First-principles data

r2SCAN+rVV10 run on a single Mo adatom on one layer of pseudomorphic Ru on W(110) (remark: not checked against measurements; a lower route may have been missed; the slab's magnetism may be an artefact; the clean slab's structure differs between functionals; the added element's arrangement is assumed) finished: minimum activation energy for surface diffusion by hopping = 0.745 eV, exchange-mechanism migration barrier of the adatom at the surface = 0.755 eV
hybrid DFT (HSE06) run on h-BN (P63/mmc), C on B's site next to C on N's site, at the measured lattice, charge -1, spin 1/2, about C2v symmetry, nucleus: B with 2 N at 1.46 to 1.47 Å and 1 C at 1.48 Å, 2.51 Å from the atom with the most spin, mean of 2 alike (remark: in a test radical the isotropic part was over 25% off the all-electron value) finished: isotropic component of the boron-11 hyperfine interaction = 5.71 MHz, A_dip(¹¹B) (A∥ = A_iso + 2A_dip) = 4.43 MHz
DFT (r2SCAN) run on Si2CN4 (Aea2), Nb on Si's site (remark: the spin is unsure) finished: number of singly occupied orbitals in the +1 charge state = 0.0, number of singly occupied orbitals in the 0 charge state = 1, number of singly occupied orbitals in the -1 charge state = 2, number of singly occupied orbitals in the -2 charge state = 1, m_loc(Nb), q = 0, PAW-sphere projection = 0.72 μB, m_loc(Nb), q = -1, PAW-sphere projection = 1.41 μB
rev-vdW-DF2//r2SCAN+rVV10 run on SiHCl3 on the bare (111) surface of bixbyite In2O3, coverage 0.56 per nm², reacted: split into SiHCl2 (on O) and Cl (on In), 1 Si-Cl bond opened (remark: not checked against measurements; other products may be lower) finished: adsorption energy with surface reaction, referenced to the gas-phase molecule (exothermic negative) = -2.74 eV
hybrid DFT (HSE06) run on an O vacancy with added H and OH near the interface of SiO2 on Si(001) (model 3), 0.3 Å into the Si from interface 1 (remark: one site in one model) finished: net spin polarization N↑ − N↓ in charge state 0 = 0.00 μB
LAK on r2SCAN geometries run on amorphous gallium zinc oxide with an atomic Ga:Zn ratio of 1:2, O atom (bonded to 1 Ga and 3 Zn; 3.37 Å from the defect) at interstitial H (charge +1; as a hydroxyl; nearest metals Ga at 2.2 Å, Ga at 2.4 Å, Zn at 2.5 Å, Zn at 2.7 Å and Zn at 2.9 Å) (remark: such values missed their lab check; a learned potential made the glass) finished: electric quadrupole coupling constant C_Q of the O-17 nucleus = -0.85 MHz
hybrid DFT (HSE06) run on interstitial B near the interface of HfO2/SiO2 on Si(001) (model 2), 0.0 Å into the amorphous SiO2 from interface 3, the second interface of SiO2 with HfO2, bonded to 2 O at charge +3, bonded to 2 Hf + 1 O at charge -1 (remark: one site in one model; one charge is only metastable; includes a wider rearrangement of the stack; the defect moves or rebonds away from this site; not converged with the cell's size; its depth differs with its charge; this method missed its lab check) finished: ε(+3/+1) − E_VBM, Si = -0.81 eV, (+3/+1) charge transition level below the CBM of Si = 1.94 eV, +3/+1 trap level above the valence band edge of amorphous HfO2 = 1.94 eV, trap level (+3/+1) below EC of a-HfO2 = 3.62 eV, +3/+1 trap level above the valence band edge of amorphous SiO2 = 2.77 eV, trap level (+3/+1) below EC of a-SiO2 = 4.70 eV
transition-state theory on HSE06-D3(BJ)//r2SCAN+rVV10 run on bare α-quartz SiO2(0001), closed by siloxane bridges, etch step (*O)2SiF2 + H2O(g) → (*O)SiF2(OH) + *OH (H2O breaking the Si-O back bond; once the site has reacted with 2 HF), periodic surface cell, 1.44 nm² in area (remark: r2SCAN+rVV10 missed its lab check on barriers) finished: log10(rate/s⁻¹) per free site, from the gas at 1 Torr and 25 °C = -11.1, log10(rate/s⁻¹) per free site, from the gas at 1 Torr and 250 °C = -5.8, log10(rate/s⁻¹) per free site, from the gas at 1 Torr and 600 °C = -2.8, log10 of the surface reaction rate constant in s⁻¹ at 25 °C, from the adsorbed state = -5.5, log10 of the surface reaction rate constant in s⁻¹ at 250 °C, from the adsorbed state = 1.2
DFT (r2SCAN) run on 4H-silicon carbide, complex of a substitutional titanium impurity at the silicon site and a substitutional fluorine impurity at the carbon site (TiSi–FC), 4H polytype, charge -1, on the C site with 4 Si at 1.89 Å and the Si site with 4 C at 1.89 to 1.90 Å, atom: F with 1 Si at 1.60 Å and 1 Ti at 2.04 Å, part of the defect finished: ground-state Bader charge of F = -0.92 e
r2SCAN with half a core hole run on amorphous In-Ga-Zn oxide (In:Ga:Zn = 3:2:1), O atom (neighbours Ga at 1.85 Å (which has 4 O), In at 2.16 Å (6 O), Ga at 2.19 Å (5 O), In at 2.42 Å (6 O)), defect-free, quenched sample 6, 1 eV broadening, energy scale calibrated to ZnO's measured peak (remark: not checked against measurements; a learned potential made the glass) finished: O K-edge absorption cross section at the 1st of 2 peaks = 1.14 Mb, absolute height of the 2nd of 2 peaks in the oxygen K-edge absorption spectrum = 0.93 Mb
rev-vdW-DF2 run on Cu(111) (clean), band of the symmetric Ru-O stretch of O bonded to three Cu and Ru (mixed with the antisymmetric Cu-O stretch of O bonded to three Cu and Ru; one mode per cell) at the reacting site after the step RuO4 → RuO3* + O*, computational cell 0.9 nm² in area (remark: the product may have lower forms) finished: bond length averaged over the stretching bonds = 1.872 Å
RPBE//rev-vdW-DF2 run on reaction Mo(CH2CHCH2)Cp(CO)2* + O* → Mo(cyclo[CCHCHCHCH])(CH2CHCH2)(CO)2* + OH* on Mo(111) (remark: this method puts whole depositions too far uphill) finished: reaction energy with each species adsorbed separately = 0.17 eV
DFT-PBEsol run on beryllium-doped ZrO2 in the polar Pca2_1 phase, Be on 3.12% of cation sites with compensating V_O on 1.56% of O sites, (111) layer biaxially strained by 0%, one Zr31BeO63 quasirandom cell, no configurational averaging (remark: not checked against measurements) finished: computed energy band gap (counting any defect levels) = 3.62 eV
r2SCAN+rVV10 run on pair of identically oriented GaS monolayers undergoing interlayer slip from AbbA BccB to AbbA CaaC stacking, in-plane lattice strained -2% along both axes, site letters run upward, cations lowercase and anions uppercase (remark: not checked against measurements; the shear stress is rough) finished: maximum interlayer shear stress = 274 MPa
DFT (r2SCAN) run on C on O's site with added H near the interface of amorphous Al2O3 on amorphous InGaZnO4, 6.9 Å into the amorphous InGaZnO4 from interface 1 (remark: one site in one model; shallow levels aren't counted; the passivant doesn't stay bonded at the defect; includes a wider rearrangement of the stack; its depth differs with its charge) finished: stable charge state across the a-InGaZnO4 band gap = 7 e
transition-state theory on RPBE with PBEsol's prefactor run on Co monomer at a close-packed step on Nb(110) (remark: the same calculation in r2SCAN+rVV10 missed its lab check on barriers; functionals disagree on its spin; the slab's magnetism may be an artefact) finished: jump rate per path over the step edge to the lower terrace at 25 °C = 2.5e-06 s⁻¹, jump rate per path over the step edge to the lower terrace at 100 °C = 0.010 s⁻¹, jump rate per path over the step edge to the lower terrace at 250 °C = 130 s⁻¹, jump rate per path over the step edge to the lower terrace at 400 °C = 25000 s⁻¹
ωB97X-D3(BJ) run on abstraction transition state of SiH2Cl2(g) + Br(g) → SiHCl2(g) + HBr(g), via the spin-doublet route finished: modulus of the imaginary frequency ω‡ = 54 cm⁻¹, Hirshfeld partial charge summed over the first reactant's atoms = 0.09 e, net spin population on the first reactant fragment = 0.95
PBEsol ΔSCF on r2SCAN+rVV10 geometries run on GaN(0001), with OH on three in four of the top Ga atoms and H2O on the rest, Cl atom (bonded to Ga of the surface; accepting an H bond from O) of reacted SiMe3Cl (split into C3H10OSi (with OH from the slab, with no bond to the surface) and Cl (on Ga)), coverage 0.95 per nm² (remark: its lab check passed, but had no case like this; the slab has an unscreened polarization field; the surface is metastable, as it has a lower form; the slab's own field lowers the top's lines by roughly 0.2 eV against the substrate's; other products may be lower) finished: BE(Cl 2p3/2) relative to E_vac of the surface prior to adsorption (single-line experimental calibration) = 203.50 eV
PBEsol ΔSCF on r2SCAN+rVV10 geometries run on OH-terminated anatase TiO2(001) (4.7 terminal OH nm⁻²), I atom (bonded to Hf, and to Ti of the surface; one of 3 alike) of intact adsorbed HfI4, adsorption density 0.78 nm⁻² (remark: not checked against measurements; the real surface's full reconstruction is left out) finished: chemical shift ΔEb of the iodine 3d5/2 binding energy relative to iodine bonded to hafnium in HfI4 vapour = -1.58 eV
ωB97M-V/SMD//B3LYP-D4 run on Si–O bond cleavage in Si(OH)3-OH by H2O in the aqueous phase, +6 explicit H2O, pure H2O, associative (remark: this method missed its lab check) finished: product complex (PC) electronic energy relative to infinitely separated reactants = -52.8 kJ mol⁻¹
r2SCAN+rVV10 run on a free-standing (001) film of 6 cation layers cut from monoclinic (P21/c) HfO2, 2×1 cell, bare, doped with 1 Mg for Hf and 1 O vacancy per 53 Å² cell, dopants in the second cation layer (remark: not checked against measurements) finished: mean change on doping in the bond vectors of cation layer 1, counted from the face near the dopants = 0.78 Å, mean change on doping in the bond vectors of cation layer 2, counted from the face near the dopants = 0.79 Å, mean change on doping in the bond vectors of cation layer 3, counted from the face near the dopants = 0.24 Å, mean change on doping in the bond vectors of cation layer 4, counted from the face near the dopants = 0.12 Å, mean change on doping in the bond vectors of cation layer 5, counted from the face near the dopants = 0.07 Å, mean change on doping in the bond vectors of cation layer 6, counted from the face near the dopants = 0.05 Å
DFT (r2SCAN) run on monoclinic (P21/c) HfO2 with Sr on 6.25% of the cation sites and Mo on 6.25% of the cation sites, stress-free, one quasi-random Hf28Sr2Mo2O64 cell (remark: not checked against measurements) finished: orientationally averaged ε∞ = 4.76
harmonic transition-state theory on RPBE//rev-vdW-DF2 run on the reaction Rh(CH2CHCHCH2)(Cp)* → Rh(CH2CHCHCH2)* + (Cp)* on Rh(211) precovered with 1.7 (Cp) per nm², 1.78 nm² cell (remark: the layer rearranges into a higher form than its reference, and a lower one may exist; the search may have missed a lower arrangement of the layer; may be too fast, as any rise to the separated fragments isn't counted; the reactant is unbound in this method, so this means little) finished: log10 k_fwd (s⁻¹) at 200 °C = 11.6, log10 k_fwd (s⁻¹) at 300 °C = 11.8, log10 k_fwd (s⁻¹) at 400 °C = 12.0
r2SCAN+rVV10 on rescaled rev-vdW-DF2 geometries run on hydrogen ingress at the Al/Rh-terminated (110) face of RhAl, H coverage 10.6 nm⁻² (8 per cell), least strongly bound atom, lowest-energy subsurface site at depth ≤ 2.15 Å → lowest-energy site at depth 2.15–4.3 Å, others stay on the surface (remark: not checked against measurements; not the effective barrier, as the route passes a lower minimum that would trap the atom) finished: transition-state energy relative to the initial state, excluding zero-point energy = 0.51 eV
hybrid DFT (HSE06) run on an O vacancy with added N near the interface of Al2O3 on cation-terminated In0.5Ga0.5As(001), 0.1 Å into the In0.5Ga0.5As from interface 1, the upper cation-terminated (001) face of In0.5Ga0.5As against Al2O3 (remark: one site in one model; one charge is only metastable; includes a wider rearrangement of the stack; this method missed its lab check) finished: (+1/0) charge transition level above the VBM of In0.5Ga0.5As = 0.59 eV
DFT (r2SCAN) run on BP (space group F-43m) doped with 6.7×10²⁰ cm⁻³ S occupying 1.56% of the P sublattice, periodic neutral impurities, r2SCAN lattice of the undoped host, spin-orbit coupling neglected (remark: not checked against measurements) finished: M_rms·V_cell for dopant scattering of electrons (q = 0.69 Å⁻¹, states 0.04 eV from Ec) = 8 eV Å³
r2SCAN+rVV10//rev-vdW-DF2 run on reaction NiCp(NO)* → Ni(cyclo[CCHCHCHCH])(NO)* + H* on Si-terminated NiSi2(111) precovered with 7.8 H per nm², slab area 1.15 × 10⁻¹⁴ cm² per cell (remark: the same calculation in rev-vdW-DF2 missed its lab check on clean surfaces' barriers; the surface itself rearranges; the layer rearranges into a higher form than its reference, and a lower one may exist) finished: transition-state energy relative to the gas-phase reactant = 0.99 eV
r2SCAN on HSE06 geometries run on AlN (aluminum nitride), complex of a hydrogen interstitial and a substitutional titanium impurity at the aluminum site (H(i)–Ti(Al)), charge +1, spin 1/2, about Cs symmetry, nucleus: Ti with 4 N at 1.94 to 2.14 Å, part of the defect and with the most spin (remark: transition-metal guests' couplings missed their lab check; this charge is never the stable one; the orbital term is left out, and may be large; in a test radical the isotropic part was over 25% off the all-electron value) finished: dipolar hyperfine constant T for ⁴⁷Ti (A∥ = a_iso + 2T) = 14.4 MHz
PBEsol ΔSCF on r2SCAN+rVV10 geometries run on bare Ge(100), with buckled dimers (p(2×2)), I atom (bonded to Ge of the surface) of reacted HI (split into I (on Ge) and H (on Ge)), coverage 0.78 per nm² (remark: its lab check passed, but had no case like this; other products may be lower) finished: BE(I 3d5/2) relative to E_vac of the surface prior to adsorption (single-line experimental calibration) = 623.97 eV
hybrid DFT (HSE06) run on alpha-alumina, complex of a copper interstitial and a substitutional gallium impurity at the aluminum site (Cu(i)–Ga(Al)), charge +3, spin 1, about C1 symmetry, nucleus: O with 4 Al at 1.91 to 2.13 Å and 1 Cu at 1.92 Å, 1.92 Å from the atom with the most spin finished: Fermi contact hyperfine coupling a_iso of ¹⁷O = -18.6 MHz, anisotropic ¹⁷O hyperfine coupling constant b (A∥ = a + 2b) = -14.7 MHz, oxygen-17 quadrupole coupling constant (QCC) = -3.35 MHz, asymmetry parameter η = 0.85, spin density integrated over the atom's Voronoi cell = 0.155 electrons, spin-up minus spin-down s occupation in the atom's PAW sphere = 0.006 electrons
rev-vdW-DF2 run on hydroxylated (0001) surface of hexagonal La2O3 with 10.0 OH groups per square nanometer, band of the bend of OH bonded to Hf and two La (the lower in wavenumber of 2 such; one mode per cell) at the reacting site after the step O-H* + O-HfCl3* → (O)2HfCl2* + HCl (earlier: HfCl4 binds at O-H and loses Cl as HCl), computational cell 1.2 nm² in area (remark: such values missed their lab check in r2SCAN+rVV10; one of several forms of this termination; the product may have lower forms) finished: harmonic vibrational wavenumber ν̃ = 623 cm⁻¹
DFT (r2SCAN) run on TiN (Fm-3m), Ca migration by the vacancy mechanism, on Ti's site, paired with a vacancy of Ti (remark: not checked against measurements; activation energies built on it missed their lab check) finished: migration barrier in all three dimensions = 3.70 eV, E_saddle,max (solute hops) − E_min (solute–vacancy pair) = 3.19 eV